Calculated properties

* amorphous In-Zn oxide (In:Zn = 1:3), O atom (bonded to 4 Zn; 3.19 Å from the defect) at interstitial H (charge -1; as H on metal; nearest metals Zn at 1.7 Å, Zn at 1.7 Å, Zn at 2.6 Å, Zn at 2.6 Å and Zn at 2.7 Å): LAK on r2SCAN geometries (remark: such values missed their lab check; a learned potential made the glass; usually not the lowest form at this charge) nuclear quadrupole coupling constant C_Q of ¹⁷O 1.67 MHz
* bare tungsten(110), bis(ethylcyclopentadienyl)ruthenium adsorbed on a full inhibitor layer of butanethiol (bound by BuSH → C4H9* + S* + ½ H2; 2.7 per nm²), less one molecule per cell,, 1.48 nm² cell: r2SCAN+rVV10 (remark: not checked against measurements) E_ads of the molecule (negative = bound) -1.56 eV
* amorphous Ga-Zn oxide (Ga:Zn = 5:1), Ga atom (bonded to 5 O; 3.48 Å from the defect) at interstitial H (charge -1; as a hydroxyl; nearest metals Ga at 2.3 Å, Zn at 2.4 Å, Ga at 2.5 Å, Ga at 2.6 Å and Ga at 2.7 Å): HSE06 on r2SCAN geometries (remark: such values missed their lab check; a learned potential made the glass; metals trap two of the electrons, and in HSE06 such forms are almost never as stable as charge +1; includes a lasting rearrangement of the glass) NQCC C_Q for Ga-71 12.5 MHz
* beta-Ga₂O₃, F(O), threefold (two octahedral Ga neighbors) O site, charge +1, no free-carrier scattering, 1e20 defects/cm³, averaged over directions: HSE06 (partly with r2SCAN force constants) + T-matrix and Boltzmann transport (remark: the same calculation in r2SCAN missed its lab check on dopants that give free carriers) LTC at 300 K with the defect modelled solely by its mass difference ΔM 16.2 W/mK
* fourth transition state in the aqueous cleavage of the Hf-O bond of Hf(OH)3-OHf(OH)3 (a cluster model of HfO2) by H2O2 (keeping its O-O bond), 3 further explicit waters, etchant at 1 mol/L, a path on which the metal first binds the new group; at this point: 2 H transfers: B3LYP-D4/C-PCM Hf(central)–O(leaving) bond length 2.380 Å, unsigned wavenumber of the imaginary mode 781 cm^-1
* hydroxylated α-Al₂O₃(0001) with 15.3 bridging OH/nm², reaction Ru(dmbd)(CO)3 → Ru(dmbd)(CO)2* + CO (neutral ligand's displacement; dmbd = 2,3-dimethylbutadiene), 1.37 nm² cell: r2SCAN+rVV10 d(Ru–O) at the TS (bond formed) 3.78 Å, TS bond length of the Ru–C bond that is cleaved 3.27 Å, lower bound on the imaginary mode frequency at the first-order saddle point 68 cm^-1
* an isolated pair of neutral B and In atoms, lowest electronic state found, the interaction energy over the bare nuclei's repulsion: scalar-relativistic r2SCAN (remark: not checked against measurements) screening function φ(1.5 Å) 0.00178, screening function φ(1.6 Å) 0.000857, screening function φ(1.8 Å) -0.000354, screening function φ(2 Å) -0.000964
* cleavage of the Si–N bond of the silicon nitride cluster model Si(NHSiH₃)(OH)₂-NHSiH₃ by H₃PO₄ in aqueous solution, 3 further explicit waters, etchant at 1 mol/L, associative path: ωB97M-V/C-PCM//B3LYP-D4 (remark: this method missed its lab check; ωB97M-V's Si-N barriers are far below those from measured etch rates) ΔG‡(25 °C, largest rise from reactants or any earlier minimum) 41.9 kJ/mol, lg(k/s⁻¹) per bond from Eyring theory at 25 °C and c(etchant) = 1 mol/L 5.5